First-principles data

DFT (r2SCAN) gives an O atom (bonded to 1 In, 1 Ga and 2 Zn; 3.22 Å from the defect) at an O vacancy (charge 0; the missing O was bonded to 2 In and 1 Ga; nearest metals In at 1.5 Å, In at 2.0 Å, Ga at 2.9 Å, Ga at 3.2 Å and In at 3.2 Å) in InGaZnO₄ (amorphous, low density, 5.53 g/cm³) (remark: such values missed their lab check; a learned potential made the glass) a ¹⁷O quadrupolar coupling constant C_Q of -2.82 MHz and a quadrupolar asymmetry parameter ηQ of 0.62.